Simulation summary

When InAl3AsPSb2 in Cm is calculated with HSE06, the density is 4.262 g cm⁻³, the average nearest-neighbor distance ⟨d_NN⟩ is 2.518 Å, the unit-cell parameter a is 15.53 Å, the lattice constant b is 4.224 Å, the cell parameter along the c axis is 7.285 Å and the β (conventional cell) is 117.3 °.

We ran r2SCAN on tetragonal BaZn₃Si in No. 107 (remark: doubtful: two programs disagree under PBEsol) and found that its density is 5.714 g cm⁻³, its average nearest-neighbor distance ⟨d_NN⟩ is 2.750 Å and its average Zn-site bond length (first coordination sphere) is 2.617 Å.

When orthorhombic Sr₂AuSb in No. 38 is calculated with r2SCAN, the density is 6.365 g cm⁻³, the average nearest-neighbor distance ⟨d_NN⟩ is 3.213 Å, the unit-cell parameter a is 4.760 Å, the lattice constant b is 4.488 Å, the cell parameter along the c axis is 12.07 Å and the smallest separation between any gold atom and another atom is 3.128 Å.

When orthorhombic BaSrCdP₂ in No. 36 is calculated with HSE06, the density is 4.634 g cm⁻³, the average nearest-neighbor distance ⟨d_NN⟩ is 2.846 Å, the unit-cell parameter a is 4.422 Å, the lattice constant b is 17.20 Å, the cell parameter along the c axis is 7.525 Å and the mean Cd-site bond distance (CN = 4) is 2.713 Å.

When monoclinic BeAg₂SnTe₂Se₂ in No. 5 is calculated with HSE06, the density is 5.728 g cm⁻³, the average nearest-neighbor distance ⟨d_NN⟩ is 2.457 Å, the unit-cell parameter a is 8.761 Å, the lattice constant b is 11.43 Å, the cell parameter along the c axis is 6.092 Å and the β (conventional cell) is 134.0 °.

When trigonal RbSnP in No. 156 is calculated with r2SCAN, the density is 4.103 g cm⁻³, the average nearest-neighbor distance ⟨d_NN⟩ is 2.878 Å, the unit-cell parameter a is 4.044 Å, the cell parameter along the c axis is 6.720 Å and the mean Rb-site bond distance (CN = 3) is 3.336 Å.

When tetragonal CoPd₃ in No. 139 is calculated with r2SCAN, the density is 11.05 g cm⁻³, the average nearest-neighbor distance ⟨d_NN⟩ is 2.704 Å, the unit-cell parameter a is 3.825 Å, the cell parameter along the c axis is 7.767 Å and the mean Pd-site bond distance (CN = 12) is 2.718 Å.

When monoclinic Y₂Au₂S₃O in No. 6 is calculated with PBEsol, the density is 6.810 g cm⁻³, the unit-cell parameter a is 5.889 Å, the lattice constant b is 3.797 Å, the cell parameter along the c axis is 7.464 Å and the β (conventional cell) is 92.56 °.

When monoclinic Sr₂CaIn₃Bi₆ in No. 12 is calculated with PBEsol, the density is 8.524 g cm⁻³, the average nearest-neighbor distance ⟨d_NN⟩ is 3.402 Å, the unit-cell parameter a is 11.88 Å, the lattice constant b is 7.045 Å, the cell parameter along the c axis is 8.447 Å and the β (conventional cell) is 91.86 °.

We ran r2SCAN on tetragonal Ti₆Ni₄InGa in No. 139 and found that its density is 6.654 g cm⁻³, its average nearest-neighbor distance ⟨d_NN⟩ is 2.626 Å, its unit-cell parameter a is 4.115 Å, its cell parameter along the c axis is 20.83 Å, its average distance between Ga and its 12 nearest neighbours is 2.917 Å and its average distance between In and its 12 nearest neighbours is 2.917 Å.

When tetragonal KCl₂F in No. 123 is calculated with r2SCAN, the density is 2.194 g cm⁻³, the average nearest-neighbor distance ⟨d_NN⟩ is 2.302 Å, the unit-cell parameter a is 3.752 Å, the cell parameter along the c axis is 6.936 Å and the mean K-site bond distance (CN = 4) is 2.653 Å.

When TlNaTeBr4Cl2 in C2 is calculated with HSE06, the density is 3.781 g cm⁻³, the average nearest-neighbor distance ⟨d_NN⟩ is 2.732 Å, the unit-cell parameter a is 7.256 Å, the lattice constant b is 12.66 Å, the cell parameter along the c axis is 7.131 Å and the β (conventional cell) is 91.27 °.

We ran r2SCAN on Pt5Zn in P4/mmm and found that its density is 19.30 g cm⁻³, its average nearest-neighbor distance ⟨d_NN⟩ is 2.719 Å, its unit-cell parameter a is 2.775 Å, its cell parameter along the c axis is 11.63 Å and its mean Zn-site bond distance (CN = 12) is 2.700 Å.

We ran r2SCAN on monoclinic Ca₂Ga₃Zn in No. 8 and found that its density is 4.727 g cm⁻³, its average nearest-neighbor distance ⟨d_NN⟩ is 2.750 Å, its unit-cell parameter a is 10.57 Å, its lattice constant b is 4.452 Å, its cell parameter along the c axis is 7.330 Å and its β (conventional cell) is 133.7 °.

We ran PBEsol on monoclinic CaGeS₂ in No. 6 and found that its density is 3.420 g cm⁻³, its average nearest-neighbor distance ⟨d_NN⟩ is 2.563 Å, its unit-cell parameter a is 3.972 Å, its lattice constant b is 3.875 Å, its cell parameter along the c axis is 5.576 Å and its β (conventional cell) is 90.40 °.

When tetragonal CdHfSb in No. 129 is calculated with r2SCAN, the density is 9.740 g cm⁻³, the average nearest-neighbor distance ⟨d_NN⟩ is 2.930 Å, the unit-cell parameter a is 4.448 Å, the cell parameter along the c axis is 7.113 Å and the mean Cd-site bond distance (CN = 9) is 3.107 Å.

We ran r2SCAN on A15 V3Ir in Pm-3n (+1.5% uniaxial strain along [001]) and found that its density is 10.56 g cm⁻³, its average nearest-neighbor distance ⟨d_NN⟩ is 2.448 Å, its smallest first-neighbour distance of iridium is 2.652 Å, its distance from iridium to the furthest atom in its first coordination sphere is 2.687 Å and its average strain perpendicular to the loading direction is -0.323 %.

We ran r2SCAN on Ga5AlPSb5 in P3m1 and found that its density is 5.111 g cm⁻³, its average nearest-neighbor distance ⟨d_NN⟩ is 2.580 Å, its unit-cell parameter a is 4.253 Å, its cell parameter along the c axis is 21.06 Å and its mean Sb-site bond distance (CN = 4) is 2.638 Å.

We ran r2SCAN on KSrPdAg in Amm2 and found that its density is 4.691 g cm⁻³, its average nearest-neighbor distance ⟨d_NN⟩ is 3.019 Å, its unit-cell parameter a is 4.487 Å, its lattice constant b is 4.402 Å, its cell parameter along the c axis is 12.22 Å and its mean K-site bond distance (CN = 7) is 3.372 Å.

When orthorhombic Al₂B₃P₅ in No. 44 is calculated with r2SCAN, the density is 2.710 g cm⁻³, the average nearest-neighbor distance ⟨d_NN⟩ is 2.046 Å, the unit-cell parameter a is 3.427 Å, the lattice constant b is 17.72 Å, the cell parameter along the c axis is 4.868 Å and the mean Al-site bond distance (CN = 4) is 2.311 Å.

We ran r2SCAN on tetragonal LaRhNiGa₂ in No. 119 and found that its density is 8.019 g cm⁻³, its average nearest-neighbor distance ⟨d_NN⟩ is 2.593 Å, its unit-cell parameter a is 4.162 Å, its cell parameter along the c axis is 10.52 Å and its mean La-site bond distance (CN = 16) is 3.301 Å.

We ran r2SCAN on orthorhombic TaAl₂ in No. 65 and found that its density is 8.168 g cm⁻³, its average nearest-neighbor distance ⟨d_NN⟩ is 2.720 Å, its unit-cell parameter a is 3.912 Å, its lattice constant b is 12.30 Å, its cell parameter along the c axis is 3.969 Å and its mean Ta-site bond distance (CN = 12) is 2.838 Å.

When Mg5CdZn4Sn2 in I4/mmm is calculated with r2SCAN, the density is 5.186 g cm⁻³, the average nearest-neighbor distance ⟨d_NN⟩ is 2.889 Å, the unit-cell parameter a is 4.372 Å, the cell parameter along the c axis is 24.55 Å, the average distance between Mg and its 8 nearest neighbours is 2.953 Å and the average distance between Cd and its 8 nearest neighbours is 2.895 Å.

When rhombohedral NaICl₂ in No. 166 is calculated with HSE06, the density is 2.857 g cm⁻³, the average nearest-neighbor distance ⟨d_NN⟩ is 2.727 Å, the unit-cell parameter a is 5.654 Å, the cell parameter along the c axis is 13.90 Å and the mean Na-site bond distance (CN = 14) is 3.748 Å.